First-principles data

Within r²SCAN+rVV10, O3 adsorbed on fluorinated α-Al2O3(1-102), with 8.2 terminal F and 8.2 bridging F per nm² (coverage 0.82 per nm², intact) (remark: the surface is metastable, as it has a lower form; a bond of the surface opens) is found to have a surface deformation energy of 0.72 eV, an adsorbate distortion energy of 0.16 eV, an interaction energy of adsorbate and substrate frozen in their adsorbed geometries of -1.85 eV, a non-local van der Waals contribution to the adsorption energy of -0.14 eV, a ΔZPE of adsorption of 0.06 eV and a highest-frequency harmonic mode of the adsorbate of 1439 cm-1. Cl$_2$ adsorption on clean Ia-3 In$_2$O$_3$(111) (associative (non-dissociative) adsorption at 0.56 nm⁻²) was studied in r²SCAN+rVV10 (remark: at best metastable, as a reacted form is lower in r2SCAN+rVV10), where its surface deformation energy equals 0.05 eV, its adsorbate distortion energy equals 0.05 eV, its interaction energy of adsorbate and substrate frozen in their adsorbed geometries equals -0.77 eV, its non-local van der Waals contribution to the adsorption energy equals -0.24 eV, its ΔZPE of adsorption equals 0.02 eV and its highest-frequency harmonic mode of the adsorbate equals 412 cm-1. Within r²SCAN+rVV10, SiH2I2 adsorbed on bare GaN(10-10) (coverage 1.01 per nm², intact) (remark: at best metastable, as a reacted form is lower in r2SCAN+rVV10) is found to have a surface deformation energy of 0.06 eV, an adsorbate distortion energy of 0.04 eV, an interaction energy of adsorbate and substrate frozen in their adsorbed geometries of -1.13 eV, a non-local van der Waals contribution to the adsorption energy of -0.46 eV, a ΔZPE of adsorption of 0.01 eV and a highest-frequency harmonic mode of the adsorbate of 2276 cm-1. SiH$_2$Cl$_2$/Si(111):OH, with each top-layer Si bonded to a single OH (associative (non-dissociative) adsorption at 0.87 nm⁻²) was studied in r²SCAN+rVV10 (remark: an idealized termination), where its surface deformation energy equals 0.23 eV, its adsorbate distortion energy equals 0.12 eV, its interaction energy of adsorbate and substrate frozen in their adsorbed geometries equals -0.76 eV, its non-local van der Waals contribution to the adsorption energy equals -0.29 eV, its ΔZPE of adsorption equals 0.04 eV and its highest-frequency harmonic mode of the adsorbate equals 2325 cm-1. Within r²SCAN+rVV10, W(NtBu)2(NMe2)2 adsorbed on α-cristobalite SiO2(101) with 4.9 F per nm² (associative (non-dissociative) adsorption at 0.61 nm⁻²) is found to have a surface deformation energy of 0.01 eV, an adsorbate distortion energy of 0.01 eV, an interaction energy of adsorbate and substrate frozen in their adsorbed geometries of -0.70 eV and a non-local van der Waals contribution to the adsorption energy of -0.53 eV. CHF$_3$ on Ge(100)-(2×1) bearing an OH–H pair on every dimer in the same-side (non-alternating) arrangement along the row (associative (non-dissociative) adsorption at 0.78 nm⁻²) was studied in r²SCAN+rVV10, where its surface deformation energy equals 0.03 eV, its adsorbate distortion energy equals 0.01 eV, its interaction energy of adsorbate and substrate frozen in their adsorbed geometries equals -0.43 eV, its non-local van der Waals contribution to the adsorption energy equals -0.18 eV, its ΔZPE of adsorption equals 0.02 eV and its highest-frequency harmonic mode of the adsorbate equals 3163 cm-1. dicobalt hexacarbonyl tert-butylacetylene adsorbed on bare rutile SnO2(110) (coverage 0.78 per nm², intact) was studied in r²SCAN+rVV10, where its surface deformation energy equals 0.09 eV, its adsorbate distortion energy equals 0.10 eV, its interaction energy of adsorbate and substrate frozen in their adsorbed geometries equals -1.74 eV and its non-local van der Waals contribution to the adsorption energy equals -0.71 eV. pyridine on the bare IrO$_2$(110) surface (associative (non-dissociative) adsorption at 0.83 nm⁻²) was studied in r²SCAN+rVV10 (remark: the thin slab distorts), where its surface deformation energy equals 0.18 eV, its adsorbate distortion energy equals 0.04 eV, its interaction energy of adsorbate and substrate frozen in their adsorbed geometries equals -3.12 eV and its non-local van der Waals contribution to the adsorption energy equals -0.42 eV. Within r²SCAN+rVV10, Si$_2$Cl$_6$ adsorbed on a bare GaAs(110) slab (associative (non-dissociative) adsorption at 0.74 nm⁻²) (remark: at best metastable, as a reacted form is lower in r2SCAN+rVV10) is found to have a surface deformation energy of 0.02 eV, an adsorbate distortion energy of 0.12 eV, an interaction energy of adsorbate and substrate frozen in their adsorbed geometries of -0.75 eV and a non-local van der Waals contribution to the adsorption energy of -0.47 eV. Within r²SCAN+rVV10, octafluorocyclobutane adsorbed on hydroxylated wurtzite ZnO(0001), with 5.6 bridging OH per nm² (associative (non-dissociative) adsorption at 0.92 nm⁻²) (remark: the slab has an unscreened polarization field) is found to have a surface deformation energy of 0.02 eV, an adsorbate distortion energy of 0.02 eV, an interaction energy of adsorbate and substrate frozen in their adsorbed geometries of -0.61 eV and a non-local van der Waals contribution to the adsorption energy of -0.38 eV.